First-principles data

| Compound | Space group | System | Functional | Ionization energy [eV] |
|---|---|---|---|---|
| Al2Te5 | C2/m | sheet, 3 layers | HISS+SOC | 5.31 |
| tetragonal CsAuBr3 perovskite (100) | - | 3.8 Å thick film | DFT-PBEsol | 5.71 |
| Sr$_2$AgO$_2$Br | R$\bar{3}$m | (11$\bar{2}$0) slab, 8.0 Å thick | optB86b-vdW | 4.19 |
| RbPbTlBr$_6$ | P312 | (11$\bar{2}$0) slab, 11.3 Å thick | DFT-r2SCAN | 6.95 |